Computed values

Mn-Cu-Al compound Mn3CuAl4 in Pmmm, #47, (001) plane strained biaxially by -1.2% by PBEsol+DMFT → largest lasting moment of a d shell in the paramagnet 1.942 μB, largest instantaneous moment of a d shell 2.546 μB, mass enhancement of the quasiparticles 3.538
Fe2Pt7 in P-31m, +1% uniaxial strain along [0001] by PBEsol+DMFT → largest lasting moment of a d shell in the paramagnet 2.826 μB, largest instantaneous moment of a d shell 2.978 μB
iron nickel sulfide (FeNi2S4) in C2/m, #12, in the FeV2S4 lattice by PBEsol+DMFT → largest lasting moment of a d shell in the paramagnet 0.670 μB, largest instantaneous moment of a d shell 1.770 μB, mass enhancement of the quasiparticles 1.552
Cr-Cu compound CrCu3 in I4/mmm, #139 by PBEsol+DMFT → largest lasting moment of a d shell in the paramagnet 4.142 μB, largest instantaneous moment of a d shell 4.254 μB
Sr2Mn4PbSi3 in Amm2 by PBEsol+DMFT → largest lasting moment of a d shell in the paramagnet 2.247 μB, largest instantaneous moment of a d shell 2.813 μB
zirconium chromium arsenide (Zr6CrAs2) in P-62m, #189, 5 GPa by PBEsol+DMFT → largest lasting moment of a d shell in the paramagnet 0.314 μB, largest instantaneous moment of a d shell 2.014 μB, mass enhancement of the quasiparticles 1.060
copper platinum fluoride (CuPtF6) in P-1, #2 by PBEsol+DMFT → largest lasting moment of a d shell in the paramagnet 0.958 μB, largest instantaneous moment of a d shell 0.988 μB
Y-Fe-In compound Y3FeIn5 in P-62m, #189 by PBEsol+DMFT (remark: not the ground state) → largest lasting moment of a d shell in the paramagnet 2.010 μB, largest instantaneous moment of a d shell 2.378 μB
platinum cobalt boride (PtCo3B2) in Fmm2, #42, in the NiCo3B2 lattice by PBEsol+DMFT → largest lasting moment of a d shell in the paramagnet 0.406 μB, largest instantaneous moment of a d shell 1.456 μB, mass enhancement of the quasiparticles 1.642
BeMnTe2 in I-42d by PBEsol+DMFT (remark: not the ground state) → largest lasting moment of a d shell in the paramagnet 4.826 μB, largest instantaneous moment of a d shell 4.844 μB
ruthenium titanium oxide (RuTi2O6) in P312, #149, (0001) plane strained biaxially by +1.5% by PBEsol+DMFT → largest lasting moment of a d shell in the paramagnet 1.616 μB, largest instantaneous moment of a d shell 2.032 μB
W2VS3Se3 in Cm, #8, (100) plane strained biaxially by -3% by PBEsol+DMFT → largest lasting moment of a d shell in the paramagnet 0.342 μB, largest instantaneous moment of a d shell 1.809 μB, mass enhancement of the quasiparticles 1.223
vanadium rhenium selenide (VReSe4) in Cm, #8 by PBEsol+DMFT → largest lasting moment of a d shell in the paramagnet 0.121 μB, largest instantaneous moment of a d shell 1.781 μB, mass enhancement of the quasiparticles 1.107
Li2CrBr4 in C2/m, on the lattice of Li2CrCl4 by PBEsol+DMFT → largest lasting moment of a d shell in the paramagnet 3.969 μB, largest instantaneous moment of a d shell 4.031 μB
CsCl-type RhIn in Pm-3m, #221 by PBEsol+DMFT → largest lasting moment of a d shell in the paramagnet 0.093 μB, largest instantaneous moment of a d shell 1.143 μB, mass enhancement of the quasiparticles 1.144
cobalt nickel tungsten phosphide (CoNiW2P4) in P-3m1, #164, 4.5 GPa by PBEsol+DMFT → largest lasting moment of a d shell in the paramagnet 0.064 μB, largest instantaneous moment of a d shell 1.300 μB, mass enhancement of the quasiparticles 1.109
Mn-Pb compound Mn3Pb in P4mm, #99 by PBEsol+DMFT → largest lasting moment of a d shell in the paramagnet 3.677 μB, largest instantaneous moment of a d shell 3.792 μB
Ag-Co-Al compound Ag2CoAl3 in P3m1, #156 by PBEsol+DMFT → largest lasting moment of a d shell in the paramagnet 0.549 μB, largest instantaneous moment of a d shell 1.490 μB, mass enhancement of the quasiparticles 1.694
Co-Pt-Ni compound Co2PtNi in Pmma, #51 by PBEsol+DMFT → largest lasting moment of a d shell in the paramagnet 0.940 μB, largest instantaneous moment of a d shell 1.679 μB, mass enhancement of the quasiparticles 2.311
Zr3VCN3 in P4/mmm, #123 by PBEsol+DMFT (remark: not the ground state) → largest lasting moment of a d shell in the paramagnet 2.084 μB, largest instantaneous moment of a d shell 2.514 μB
RhNiSi3Ge in Cm, #8 by PBEsol+DMFT → largest lasting moment of a d shell in the paramagnet 0.022 μB, largest instantaneous moment of a d shell 1.129 μB, mass enhancement of the quasiparticles 1.040
Lu-Nb-Al compound LuNb2Al4 in I4/mmm, #139 by PBEsol+DMFT → largest lasting moment of a d shell in the paramagnet 0.084 μB, largest instantaneous moment of a d shell 1.754 μB, mass enhancement of the quasiparticles 1.073
Co-Ag-Cu-Ni compound Co2Ag2CuNi in C2/m, #12 by PBEsol+DMFT → largest lasting moment of a d shell in the paramagnet 1.353 μB, largest instantaneous moment of a d shell 1.761 μB, mass enhancement of the quasiparticles 3.622
scandium manganese zirconium oxide (Sc2MnZrO6) in R3, #146 by PBEsol+DMFT → largest lasting moment of a d shell in the paramagnet 4.832 μB, largest instantaneous moment of a d shell 4.849 μB